Task: estimate the r²SCAN+rVV10 result for an M-phase (P21/c) Hf$_{0.5}$Zr$_{0.5}$O$_{2}$ (001) film with 6 layers of metal ions and vacuum on both sides (Hf and Zr in alternate planes, 2×1 cell, bare, doped with 1 Ta for Hf and 1 N for O per 53 Å² cell, dopants in the second cation layer at the face with the lower vacuum level before doping) (remark: not checked against measurements).
Answer: shortest d(Ta–N) 1.96 angstrom and avg. bond-vector change (far from dopants) 0.01 angstrom

Task: estimate the r²SCAN+rVV10 result for a free-standing (101) film of 6 cation layers cut from anatase (I41/amd) TiO2 (2×1 cell, bare, doped with 1 Ta for Ti and 1 N for O per 39 Å² cell, dopants in the middle layers) (remark: not checked against measurements).
Answer: shortest d(Ta–N) 1.97 angstrom and avg. bond-vector change (far from dopants) 0.01 angstrom